Relaxed structures from a DFT study of these cases:
- C on O's site with added H near the interface of amorphous HfO2 on amorphous In3GaZn2O8
- C on O's site near the interface of amorphous HfO2 on amorphous In3GaZn2O8

They can include metastable forms and reference structures, such as a clean host or a free molecule. Learned potentials proposed many of the starting structures, and made any amorphous part.

A periodic cell (CGa10HHf40In30O159Zn20, charge +1), relaxed in r2SCAN:
261
Lattice="11 0 0 0 11 0 0 0 26.6804" pbc="T T T"
In 1.715 9.225 0.232
O 4.357 5.717 0.323
O 5.065 10.984 0.483
Ga 0.836 4.058 0.722
O 3.458 8.237 0.718
In 9.631 1.81 0.919
O 10.506 5.372 0.908
Zn 5.056 1.848 1.03
O 0.4 7.763 1.124
O 6.998 5.284 1.425
Zn 6.905 7.375 1.404
O 7.405 9.623 1.467
O 8.85 7.315 1.619
In 9.606 9.365 1.766
In 1.883 0.925 1.92
O 0.588 2.589 1.907
In 4.857 9.478 1.917
O 0.692 10.191 1.883
O 1.945 5.036 1.95
In 3.648 6.494 2.09
Zn 7.21 0.409 2.196
In 8.876 5.221 2.319
O 9.232 0.381 2.439
O 3.569 2.127 2.38
Zn 5.879 4.091 2.388
Ga 0.72 6.419 2.391
O 6.405 2.253 2.463
O 9.144 3.166 2.766
O 5.38 7.587 2.751
O 3.119 10.387 2.909
Zn 3.002 3.771 3.214
O 2.099 7.293 3.316
O 4.586 4.989 3.46
O 5.763 10.693 3.5
O 10.511 5.846 3.658
In 1.531 9.219 3.664
Zn 4.222 0.843 3.796
Zn 7.712 2.409 3.905
O 10.261 9.054 3.882
In 10.98 3.355 3.974
O 0.671 1.253 4.272
O 7.904 5.562 4.26
In 9.94 0.096 4.462
In 5.785 6.516 4.617
In 9.235 7.333 4.616
O 1.86 3.886 4.739
O 7.993 0.65 4.859
O 7.277 8.03 4.886
In 6.591 9.883 5.235
O 3.504 1.29 5.485
O 7.025 3.06 5.637
O 9.784 3.59 5.685
O 3.874 6.896 5.668
O 1.837 9.331 5.744
Ga 8.094 4.583 5.864
In 2.636 5.233 6.096
In 1.543 1.042 6.199
O 6.325 5.447 6.367
O 4.747 9.653 6.403
O 9.95 7.764 6.527
Ga 3.322 8.443 6.497
O 10.62 10.983 6.509
In 7.633 1.361 6.822
Zn 5.458 3.552 6.834
Ga 4.276 0.386 6.9
Zn 0.266 9.114 6.923
O 7.413 10.294 7.108
O 0.987 5.471 7.309
O 5.594 1.527 7.397
O 3.805 4.255 7.477
In 10.651 3.9 7.637
O 8.775 5.145 7.585
O 2.756 0.283 7.915
O 0.825 2.159 7.92
Ga 9.227 6.918 7.941
Zn 6.229 6.184 8.053
O 8.905 2.186 8.189
O 2.763 8.034 8.218
In 10.325 0.576 8.539
O 7.598 7.455 8.652
O 6.2 3.755 8.842
Zn 1.486 6.61 8.776
In 7.006 9.464 8.944
O 0.434 9.669 8.859
O 10.555 7.056 9.3
Zn 5.681 1.843 9.377
Zn 2.085 1.946 9.415
In 8.139 3.77 9.508
In 2.473 9.835 9.471
O 8.983 10.022 9.51
In 4.206 4.463 9.564
O 5.353 6.317 9.741
O 10.183 4.281 9.786
O 3.94 2.428 9.903
O 6.5 0.254 9.962
O 2.61 5.745 10.167
Ga 10.291 8.827 10.175
O 4.434 9.432 10.18
O 10.325 1.118 10.537
In 3.84 7.456 10.694
O 2.279 0.448 10.796
Ga 9.873 5.934 10.802
O 2.001 8.343 11.049
In 8.387 0.383 11.051
O 7.762 2.393 11.074
O 8.061 5.29 11.073
In 6.957 6.995 11.148
O 6.797 9.009 11.117
O 1.579 3.011 11.164
O 9.131 7.659 11.246
Ga 5.479 10.331 11.454
In 10.586 2.942 11.74
Zn 0.691 0.275 11.815
O 10.733 9.563 11.91
In 3.516 1.957 11.966
O 3.959 4.144 12.066
In 1.959 4.888 12.055
O 10.946 5.549 12.218
O 5.416 1.03 12.311
C 8.477 2.742 12.26
O 5.082 6.893 12.417
In 1.211 8.326 12.94
O 7.953 10.651 12.947
H 8.463 1.907 12.973
Zn 8.051 4.426 13.037
In 9.001 8.782 13.051
O 10.898 1.283 13.226
Ga 4.811 5.232 13.248
O 5.11 9.863 13.446
O 2.178 6.494 13.525
O 2.663 1.07 13.643
O 6.332 4.442 13.794
O 7.572 7.505 13.814
O 1.086 3.908 13.893
Zn 5.768 8.095 13.916
O 10.543 7.674 14.05
Hf 6.314 0.457 14.19
Hf 0.081 5.72 14.448
Zn 3.38 10.412 14.376
O 9.211 4.877 14.493
Hf 1.162 2.055 14.712
O 2.233 8.827 14.726
Zn 9.797 0.694 14.79
O 4.237 5.346 15.02
O 5.248 2.022 15.065
O 8.042 0.457 15.361
Hf 3.094 7.006 15.434
O 0.492 0.007 15.494
Zn 8.277 6.723 15.461
O 10.364 2.491 15.622
O 4.876 8.023 15.624
Hf 5.826 3.976 15.74
O 1.511 5.857 15.998
O 5.741 10.748 16.048
O 2.462 2.454 16.225
O 7.505 2.876 16.334
O 3.102 10.79 16.32
Hf 9.263 3.974 16.438
O 6.964 5.504 16.391
O 10.041 6.056 16.362
Hf 1.375 9.774 16.719
Hf 4.324 1.298 16.799
O 7.66 8.019 16.934
Hf 5.808 8.97 17.16
Hf 7.804 1.001 17.3
O 4.679 3.482 17.327
O 2.533 7.871 17.339
O 10.831 8.36 17.404
O 0.104 4.106 17.628
O 9.482 10.732 17.636
Hf 0.622 6.475 17.743
Hf 1.99 3.357 17.928
O 5.936 1.313 18.237
O 8.602 4.659 18.242
O 9.22 2.096 18.278
Hf 7.064 6.053 18.349
Hf 9.03 8.85 18.282
O 5.318 7.407 18.384
O 4.501 9.906 18.519
O 7.212 10.076 18.459
O 1.297 10.69 18.514
O 3.364 1.927 18.658
O 2.179 5.189 18.772
O 0.888 2.143 19.139
Hf 10.468 0.574 19.245
Hf 3.602 8.157 19.346
Hf 5.236 3.031 19.409
O 5.985 4.852 19.376
Hf 10.029 3.686 19.452
O 10.66 5.874 19.536
O 8.349 7.232 19.452
O 1.461 7.715 19.736
O 10.002 9.512 19.973
Hf 5.903 10.715 20.008
Hf 2.503 0.684 20.065
O 6.825 2.427 20.46
O 4.521 1.047 20.698
O 9.809 1.946 20.724
Hf 1.516 5.781 20.669
O 3.622 6.614 20.669
O 2.721 9.704 20.716
O 8.707 4.522 20.758
O 5.106 9.056 20.902
O 0.64 0.19 21.012
O 4.291 3.693 21.122
O 0.481 3.994 21.052
Hf 9.28 6.374 21.137
Hf 0.696 9.086 21.177
O 7.346 10.674 21.353
O 2.304 1.93 21.7
O 0.089 6.983 21.898
Hf 7.471 3.46 21.964
Hf 0.323 2.141 22.069
O 7.994 7.627 22.072
Hf 4.406 5.49 22.196
O 6.417 5.19 22.383
O 2.268 5.635 22.548
Hf 4.147 2.144 22.626
Hf 3.906 9.121 22.558
Hf 8.19 9.538 22.648
O 1.955 8.56 22.807
O 10.203 9.403 22.78
O 4.19 0.018 23.089
O 8.87 5.407 23.101
O 6.184 2.345 23.237
O 8.877 2.621 23.271
O 4.809 7.359 23.271
O 4.037 4.046 23.607
O 0.603 0.657 23.715
O 0.433 3.238 23.809
Hf 7.255 6.588 23.791
Hf 1.345 6.868 23.822
O 8.607 10.923 24.25
O 7.27 8.648 24.261
O 3.212 1.824 24.538
Hf 9.722 4.194 24.522
Hf 7.511 1.706 24.673
Hf 10.498 10.241 24.672
O 3.731 9.181 24.845
O 6.128 0.178 24.901
O 10.929 5.897 24.908
O 5.754 5.778 24.985
O 2.795 6.292 25.06
Hf 4.122 0.101 25.225
Hf 1.177 1.881 25.249
O 0.57 8.489 25.228
O 8.063 3.493 25.509
O 8.381 6.268 25.516
Hf 3.867 4.298 25.577
Hf 4.481 7.363 25.567
Hf 7.27 9.875 26.058
O 10.843 0.554 26.19
O 10.608 3.112 26.188
O 9.281 9.131 26.214
O 5.311 3.131 26.322
O 2.184 3.482 26.277
Zn 6.777 4.694 26.284
Hf 10.025 7.09 26.344
O 2.383 0.287 26.487
O 7.91 0.943 26.645
O 6.024 8.278 26.555

A periodic cell (CGa10HHf40In30O159Zn20, charge +3), relaxed in r2SCAN:
261
Lattice="11 0 0 0 11 0 0 0 26.6804" pbc="T T T"
O 4.375 5.755 0.335
In 1.726 9.251 0.254
O 5.072 0.026 0.507
Ga 0.844 4.085 0.739
O 3.481 8.277 0.725
In 9.644 1.836 0.928
O 10.513 5.397 0.912
Zn 5.039 1.888 1.063
O 0.421 7.783 1.137
O 7.013 5.323 1.419
Zn 6.917 7.406 1.411
O 7.41 9.664 1.477
O 8.865 7.355 1.624
In 9.611 9.403 1.772
In 1.893 0.953 1.932
O 0.598 2.613 1.923
In 4.859 9.528 1.944
O 0.693 10.222 1.891
O 1.954 5.076 1.952
In 3.642 6.538 2.092
Zn 7.202 0.449 2.205
In 8.888 5.254 2.318
O 9.229 0.416 2.448
O 3.568 2.156 2.427
O 6.42 2.307 2.443
Zn 5.873 4.147 2.381
Ga 0.729 6.447 2.415
O 5.38 7.632 2.747
O 9.159 3.2 2.766
O 3.114 10.417 2.938
Zn 3.001 3.817 3.23
O 2.102 7.331 3.342
O 4.582 5.04 3.458
O 5.753 10.746 3.526
O 10.512 5.887 3.674
In 1.519 9.255 3.677
Zn 4.194 0.869 3.85
Zn 7.71 2.47 3.88
O 10.264 9.095 3.897
In 10.977 3.362 3.988
O 7.912 5.619 4.239
O 0.667 1.265 4.306
In 9.92 0.134 4.467
In 5.756 6.598 4.6
In 9.219 7.377 4.594
O 1.831 3.966 4.73
O 7.97 0.704 4.842
O 7.274 8.098 4.88
In 6.601 9.944 5.262
O 3.477 1.301 5.549
O 6.986 3.129 5.602
O 9.735 3.573 5.681
O 3.823 6.963 5.693
Ga 8.063 4.648 5.842
O 1.804 9.432 5.777
In 2.572 5.304 6.101
In 1.513 0.94 6.23
O 6.321 5.561 6.306
O 4.761 9.704 6.422
O 10.529 0.013 6.538
O 9.894 7.793 6.533
Ga 3.307 8.521 6.513
In 7.643 1.455 6.769
Zn 5.435 3.64 6.767
Zn 0.191 9.154 6.928
Ga 4.289 0.425 6.956
O 7.476 10.386 7.142
O 5.614 1.614 7.417
O 3.761 4.263 7.418
O 0.978 5.456 7.413
In 10.605 3.889 7.619
O 8.771 5.138 7.573
O 0.742 2.125 7.928
Ga 9.168 6.911 7.92
O 2.768 0.261 7.979
Zn 6.134 6.186 8.05
O 8.831 2.21 8.24
O 2.746 8.096 8.235
In 10.22 0.584 8.607
O 6.196 4.196 8.671
O 7.552 7.46 8.714
O 0.385 9.745 8.85
Zn 1.47 6.665 8.859
In 7.068 9.534 8.955
Zn 2.105 1.886 9.285
O 10.455 6.963 9.269
Zn 5.521 1.531 9.351
In 7.975 3.721 9.522
In 4.215 4.473 9.476
In 2.468 9.752 9.535
O 5.194 6.497 9.748
O 8.981 10.044 9.703
O 5.427 10.641 9.669
O 3.906 2.44 9.832
O 10.026 4.178 9.855
O 2.585 5.657 10.203
Ga 10.484 8.754 10.251
O 10.199 1.273 10.61
O 6.715 2.396 10.65
O 2.183 0.446 10.731
Ga 9.856 5.89 10.786
O 1.328 8.098 10.765
In 6.951 6.987 10.904
O 1.62 2.978 11.138
In 3.687 7.197 11.111
O 8.036 5.212 11.233
O 6.812 9.022 11.186
O 9.183 7.602 11.288
O 3.697 9.215 11.299
In 8.598 0.158 11.474
Ga 5.326 10.072 11.513
In 10.626 3.047 11.655
C 6.944 1.631 11.772
Zn 0.667 0.391 11.868
In 3.46 1.939 11.852
O 10.643 9.71 12.036
O 4.041 4.044 12.061
In 2.04 4.785 12.104
O 5.717 0.967 12.218
O 10.869 5.202 12.189
O 5.356 6.719 12.466
H 7.197 2.317 12.606
In 1.275 8.375 12.824
O 2.571 6.606 13.127
O 10.707 1.533 13.165
Zn 7.961 5.132 13.243
In 9.09 8.532 13.169
Ga 4.955 5.061 13.252
O 8.152 10.355 13.4
O 2.651 0.978 13.508
O 5.243 9.852 13.52
O 6.438 4.157 13.802
O 1.252 3.859 13.928
O 7.698 7.143 13.903
O 10.722 7.441 13.886
Zn 5.899 7.983 13.919
Zn 3.434 10.354 14.318
Hf 6.416 0.366 14.377
O 9.314 4.447 14.399
Hf 0.047 5.517 14.421
O 2.288 8.772 14.599
Hf 1.201 1.964 14.723
Zn 9.79 0.613 14.799
O 4.299 5.299 14.974
O 5.272 1.934 15.115
Hf 3.166 7.011 15.339
O 0.517 10.885 15.305
O 8.063 0.605 15.514
O 4.953 7.985 15.608
O 10.509 2.366 15.73
Zn 8.308 6.713 15.707
Hf 5.827 3.929 15.81
O 1.534 5.894 15.83
O 5.764 10.679 16.117
O 2.487 2.382 16.207
O 10.034 5.934 16.23
O 3.102 10.74 16.239
O 6.881 5.524 16.43
O 7.487 2.899 16.474
Hf 9.323 3.832 16.471
Hf 1.388 9.729 16.709
Hf 4.323 1.213 16.847
O 7.705 8.054 16.963
O 2.509 7.87 17.21
Hf 5.832 8.916 17.212
Hf 7.831 1.026 17.445
O 4.624 3.448 17.35
O 10.816 8.306 17.366
O 0.196 4.147 17.591
Hf 0.691 6.438 17.678
O 9.512 10.752 17.689
Hf 2.082 3.354 17.908
O 8.682 4.712 18.199
O 5.934 1.282 18.278
O 9.304 2.165 18.251
Hf 9.071 8.861 18.349
Hf 7.095 6.011 18.408
O 5.34 7.385 18.425
O 4.511 9.908 18.507
O 7.236 10.06 18.505
O 1.323 10.699 18.46
O 3.384 1.874 18.659
O 2.23 5.221 18.712
O 0.946 2.179 19.125
Hf 10.541 0.612 19.25
O 6.018 4.801 19.387
Hf 3.658 8.174 19.429
Hf 5.249 2.992 19.46
Hf 10.114 3.743 19.459
O 10.722 5.913 19.499
O 8.368 7.239 19.475
O 1.547 7.748 19.718
O 10.061 9.517 19.992
Hf 5.917 10.705 20.043
Hf 2.534 0.7 20.111
O 6.876 2.411 20.452
O 4.548 1.061 20.718
O 9.862 1.99 20.705
O 8.732 4.549 20.715
Hf 1.574 5.812 20.657
O 3.668 6.582 20.671
O 2.746 9.735 20.746
O 5.097 9.037 20.9
O 0.667 0.212 21.009
O 0.527 4.033 21.044
O 4.322 3.696 21.148
Hf 9.325 6.39 21.154
Hf 0.735 9.096 21.203
O 7.354 10.663 21.373
O 2.326 1.952 21.722
O 0.145 7.011 21.868
Hf 7.52 3.473 21.958
Hf 0.344 2.17 22.1
O 8.04 7.635 22.081
Hf 4.441 5.5 22.242
O 6.455 5.196 22.388
O 2.294 5.655 22.547
Hf 3.927 9.144 22.617
Hf 4.176 2.164 22.669
Hf 8.23 9.544 22.668
O 1.989 8.579 22.831
O 10.246 9.414 22.788
O 4.22 0.046 23.108
O 8.916 5.413 23.076
O 6.223 2.361 23.223
O 8.925 2.638 23.257
O 4.835 7.379 23.275
O 4.063 4.059 23.636
O 0.621 0.689 23.718
O 0.466 3.274 23.82
Hf 7.293 6.596 23.802
Hf 1.378 6.876 23.84
O 8.641 10.936 24.248
O 7.304 8.656 24.267
Hf 9.744 4.226 24.538
O 3.234 1.843 24.562
Hf 7.547 1.716 24.667
Hf 10.53 10.261 24.687
O 6.153 0.201 24.915
O 10.962 5.917 24.918
O 3.768 9.205 24.851
O 5.784 5.805 24.992
O 2.827 6.31 25.064
O 0.598 8.508 25.24
Hf 4.147 0.127 25.257
Hf 1.197 1.907 25.265
O 8.071 3.513 25.485
O 8.43 6.261 25.499
Hf 3.872 4.329 25.607
Hf 4.517 7.387 25.588
Hf 7.299 9.9 26.068
O 10.866 0.577 26.197
O 10.622 3.134 26.196
O 9.305 9.155 26.221
O 2.196 3.5 26.302
Zn 6.789 4.696 26.291
O 5.312 3.17 26.357
Hf 10.054 7.116 26.357
O 2.4 0.309 26.504
O 7.942 0.966 26.636
O 6.055 8.306 26.555

A periodic cell (CGa10HHf40In30O159Zn20, charge +4, net moment 1 μB), relaxed in r2SCAN:
261
Lattice="11 0 0 0 11 0 0 0 26.6804" pbc="T T T"
In 1.715 9.219 0.244
O 4.364 5.712 0.317
O 5.07 10.978 0.478
Ga 0.831 4.054 0.726
O 3.467 8.236 0.712
In 9.631 1.804 0.921
O 10.502 5.365 0.908
Zn 5.046 1.843 1.024
O 0.405 7.753 1.128
O 6.999 5.282 1.419
Zn 6.907 7.372 1.4
O 7.403 9.619 1.464
O 8.852 7.312 1.622
In 9.604 9.365 1.766
In 1.882 0.92 1.913
O 0.583 2.584 1.912
In 4.854 9.479 1.92
O 0.688 10.186 1.892
O 1.944 5.033 1.953
In 3.646 6.493 2.082
Zn 7.2 0.41 2.175
In 8.874 5.213 2.316
O 9.223 0.379 2.44
O 3.563 2.124 2.377
Zn 5.865 4.088 2.364
Ga 0.724 6.415 2.401
O 6.395 2.25 2.459
O 9.14 3.163 2.787
O 5.382 7.586 2.75
O 3.115 10.384 2.914
Zn 2.993 3.767 3.204
O 2.107 7.285 3.332
O 4.583 4.987 3.461
O 5.758 10.693 3.503
O 10.51 5.84 3.665
In 1.533 9.213 3.669
Zn 4.216 0.847 3.789
Zn 7.695 2.399 3.896
O 10.261 9.055 3.896
In 10.974 3.361 3.974
O 0.652 1.262 4.293
O 7.909 5.563 4.264
In 9.933 0.098 4.457
In 5.791 6.502 4.588
In 9.231 7.334 4.606
O 1.86 3.874 4.745
O 7.985 0.64 4.861
O 7.27 8.012 4.943
In 6.586 9.877 5.226
O 3.49 1.292 5.483
O 7.033 3.056 5.647
O 9.783 3.598 5.707
O 3.901 6.88 5.723
O 1.83 9.323 5.764
Ga 8.102 4.581 5.862
In 2.657 5.21 6.084
In 1.529 1.038 6.202
O 6.331 5.428 6.353
O 4.751 9.648 6.419
O 10.593 0.003 6.537
O 9.937 7.765 6.535
Ga 3.321 8.441 6.504
In 7.652 1.361 6.809
Zn 5.471 3.533 6.825
Ga 4.268 0.384 6.878
Zn 0.234 9.14 6.913
O 7.418 10.297 7.112
O 1.018 5.439 7.328
O 5.605 1.502 7.396
O 3.834 4.239 7.48
In 10.652 3.902 7.634
O 8.767 5.142 7.624
O 2.761 0.295 7.92
O 0.798 2.154 7.942
Zn 6.14 6.313 7.929
Ga 9.218 6.919 7.939
O 8.872 2.183 8.23
O 2.799 8.035 8.255
In 10.316 0.601 8.581
O 7.58 7.481 8.683
Zn 1.524 6.601 8.755
O 6.204 3.687 8.94
In 7.013 9.544 8.948
O 0.451 9.693 8.868
Zn 5.65 1.787 9.35
O 10.579 7.041 9.284
Zn 2.082 1.942 9.393
In 8.138 3.762 9.51
In 2.503 9.842 9.464
O 9.013 10.019 9.53
In 4.22 4.428 9.556
O 5.333 6.333 9.639
O 10.148 4.251 9.826
O 3.927 2.382 9.894
O 6.603 0.325 10.062
O 2.635 5.732 10.176
Ga 10.336 8.818 10.156
O 4.521 9.435 10.161
O 10.191 1.249 10.59
In 3.851 7.45 10.664
O 2.211 0.439 10.777
Ga 9.915 5.921 10.776
In 6.979 7.021 10.886
O 2.043 8.366 11.069
In 8.435 0.274 11.15
O 1.585 3 11.176
O 8.069 5.284 11.177
O 9.166 7.624 11.217
O 6.908 9.045 11.185
O 7.684 2.536 11.426
Ga 5.504 10.294 11.504
Zn 0.621 0.336 11.802
In 3.487 1.903 11.943
In 10.615 3.085 11.861
O 10.714 9.576 11.904
O 4.025 4.086 12.022
In 2.044 4.861 12.059
O 10.951 5.407 12.19
O 5.188 6.822 12.335
O 5.391 0.991 12.357
C 8.459 2.827 12.367
In 1.212 8.348 12.939
In 8.99 8.692 13.032
O 8.064 10.639 13.085
O 10.758 1.349 13.196
Ga 4.95 5.143 13.168
Zn 8.028 5.249 13.202
H 8.12 2.504 13.378
O 5.178 9.771 13.424
O 2.135 6.452 13.511
O 2.622 0.956 13.595
O 6.466 4.322 13.751
O 7.653 7.261 13.835
O 1.093 3.804 13.875
Zn 5.811 7.97 13.889
O 10.543 7.587 13.988
Hf 6.281 0.449 14.226
O 9.36 4.616 14.407
Hf 0.149 5.652 14.421
Zn 3.433 10.338 14.369
Hf 1.161 1.921 14.709
O 2.272 8.774 14.695
Zn 9.717 0.591 14.768
O 4.299 5.334 14.908
O 5.273 2.045 15.084
O 7.956 0.545 15.438
Hf 3.112 6.975 15.402
O 0.43 10.861 15.356
Zn 8.334 6.803 15.647
O 4.898 7.981 15.601
O 10.404 2.328 15.69
Hf 5.822 4.01 15.76
O 1.528 5.82 15.987
O 5.589 10.705 15.97
O 2.447 2.459 16.18
O 10.017 5.993 16.316
O 3.016 10.822 16.271
O 7.524 2.971 16.411
Hf 9.367 3.86 16.373
O 6.888 5.595 16.397
Hf 1.351 9.746 16.709
Hf 4.27 1.311 16.774
O 7.63 8.111 16.926
Hf 5.75 9.025 17.143
O 4.616 3.523 17.304
O 2.489 7.875 17.289
Hf 7.802 1.071 17.372
O 10.776 8.344 17.388
O 0.13 4.12 17.599
Hf 0.648 6.485 17.743
O 9.463 10.793 17.668
Hf 2.033 3.387 17.893
O 5.9 1.33 18.177
O 8.664 4.761 18.181
O 9.226 2.203 18.281
Hf 6.934 6.188 18.338
Hf 9.016 8.899 18.311
O 5.281 7.432 18.376
O 7.173 10.117 18.442
O 4.458 9.927 18.494
O 1.275 10.707 18.477
O 3.354 1.926 18.629
O 2.176 5.216 18.754
O 0.903 2.18 19.116
Hf 10.49 0.602 19.256
O 6.091 4.785 19.292
Hf 5.226 3 19.41
O 8.332 7.235 19.414
Hf 3.565 8.19 19.388
Hf 10.144 3.697 19.488
O 10.65 5.869 19.499
O 1.454 7.724 19.709
O 9.995 9.536 19.974
Hf 5.887 10.709 20.026
Hf 2.503 0.696 20.063
O 6.828 2.384 20.425
O 4.513 1.06 20.672
O 9.843 1.966 20.724
O 8.704 4.496 20.681
Hf 1.532 5.801 20.682
O 3.625 6.61 20.656
O 2.701 9.714 20.709
O 5.071 9.048 20.873
O 0.644 0.196 21.002
O 4.314 3.71 21.099
O 0.511 4.008 21.06
Hf 9.266 6.354 21.133
Hf 0.681 9.091 21.196
O 7.329 10.648 21.352
O 2.307 1.939 21.691
Hf 7.489 3.439 21.937
O 0.084 6.979 21.86
O 7.999 7.619 22.049
Hf 0.334 2.128 22.112
Hf 4.415 5.496 22.22
O 6.43 5.177 22.349
O 2.274 5.646 22.547
Hf 4.152 2.15 22.634
Hf 3.899 9.121 22.581
Hf 8.196 9.528 22.653
O 1.953 8.555 22.797
O 10.213 9.397 22.777
O 8.882 5.382 23.049
O 4.19 0.025 23.075
O 6.194 2.338 23.203
O 8.889 2.616 23.253
O 4.82 7.361 23.252
O 4.041 4.042 23.601
O 0.605 0.657 23.714
O 0.445 3.243 23.818
Hf 7.264 6.572 23.781
Hf 1.351 6.865 23.843
O 8.615 10.914 24.244
O 7.285 8.628 24.253
O 3.219 1.826 24.537
Hf 9.717 4.197 24.527
Hf 7.515 1.696 24.661
Hf 10.501 10.234 24.686
O 3.745 9.176 24.826
O 6.131 0.172 24.89
O 10.935 5.89 24.906
O 5.759 5.774 24.966
O 2.803 6.288 25.056
Hf 4.127 0.1 25.225
O 0.579 8.483 25.23
Hf 1.181 1.878 25.261
O 8.054 3.486 25.488
O 8.406 6.228 25.482
Hf 3.862 4.291 25.581
Hf 4.495 7.359 25.57
Hf 7.273 9.871 26.056
O 10.849 0.544 26.194
O 10.602 3.104 26.187
O 9.284 9.121 26.212
O 5.309 3.131 26.323
O 2.183 3.474 26.287
Zn 6.774 4.684 26.278
Hf 10.029 7.082 26.35
O 2.387 0.279 26.484
O 6.037 8.268 26.545
O 7.914 0.937 26.636
